Computed values

r²SCAN predicts that Y2Mg3Cu4 (C2/m) has an electrons per atom (filled shells, Y 4d) of 2.5, a band centre from the Fermi level (filled shells, Y 4d) of -1.92 eV, an electrons per atom (filled shells, Cu 3d) of 9.8 and a band centre from the Fermi level (filled shells, Cu 3d) of -3.30 eV.

r2SCAN+U predicts that Na2CaMnAl2(PO4)2(OH)2F4 (P-1) has an electrons per atom (filled shells, Mn 3d) of 5.1, a band centre from the valence band top (filled shells, Mn 3d) of -1.94 eV, an electrons per atom (filled shells, Al 3p) of 0.7, a band centre from the valence band top (filled shells, Al 3p) of -5.80 eV, an electrons per atom (filled shells, H 1s) of 0.3 and a band centre from the valence band top (filled shells, H 1s) of -6.77 eV.